1. amorphous InGaZnO4, O atom (bonded to 2 In and 1 Ga; 3.15 Å from the defect) at an O vacancy (charge 0; the missing O was bonded to 2 In and 1 Ga; nearest metals In at 1.4 Å, Ga at 1.7 Å, In at 2.2 Å, Ga at 3.7 Å and Ga at 3.7 Å): LAK on r²SCAN geometries (remark: such values missed their lab check; a learned potential made the glass) quadrupole coupling C_Q of ¹⁷O 2.32 MHz